DFT results

Hf2GeSiO8 (Imm2, no. 44) / SevenNet-l3i5 (machine-learned potential) / frequency of the lowest Γ-point optical mode (negative values denote imaginary frequencies): -151.5 1/cm
MgCd3Te4 (P1), Cm order with 42% unlike pairs / PBEsol / density ρ: 5.318 g/cm3 / mean nearest-neighbor separation: 2.800 Å
δ-titanium nitride / LDA (remark: without LO-TO splitting) / top zone-centre optical mode: 552 1/cm
manganese gallium aluminum boride (Mn4GaAlB4) (C2/m, no. 12), (010)-plane biaxial strain: +0.5% / PBE / volume: 9.3 Å³ per atom
ordered In0.125Ga0.875Se (P3m1, no. 156), (0001)-plane biaxial strain: -1.5% / MACE-MPA-0+D3(BJ) (machine-learned potential) / volume: 24.7 Å³ per atom
β′-AgZn (Pm-3m) / PBEsol (remark: without LO-TO splitting) / top zone-centre optical mode: 162 1/cm
BN (Fmm2), +3% biaxial strain in the (010) plane / GFN1-xTB (tight binding) / frequency of the lowest Γ-point optical mode (negative values denote imaginary frequencies): 657.9 1/cm
Mg4Se3S5 (P1) / MACE-MPA-0 (machine-learned potential) / G_Hill: 16.49 GPa / E_VRH: 44.24 GPa / polycrystalline Poisson's ratio ν (Hill average): 0.341 / polycrystalline longitudinal elastic wave velocity v_l: 4.734 km s⁻¹ / transverse acoustic velocity v_T in polycrystalline form: 2.325 km s⁻¹ / Debye temperature from elastic constants: 275.6 K
sodium aluminum telluride (NaAlTe2) (Amm2, no. 38) / PBE+D3(BJ) / density ρ: 4.584 g/cm3 / mean nearest-neighbor separation: 2.763 Å / a-axis length: 3.881 Å / b: 3.846 Å / c-axis length: 14.81 Å / average Na-site bond length (5 nearest neighbors): 3.105 Å
zincite (zinc oxide), +1.6% [1-100] uniaxial strain, lateral dimensions fixed / HSE06@PBE / computed electronic band gap: 2.41 eV; vs experiment: unstrained ZnO (wurtzite, P63mc): band gap = 3.35 eV (300 K, direct)
HfZrS3O (Amm2) / PBE / DOS within ~0.2 eV of E_F: 0.042 states/eV per atom
BiInSb4Te9, freestanding sheet / HSE06@PBE (remark: doubtful) / conduction band minimum below the vacuum level: 4.40 eV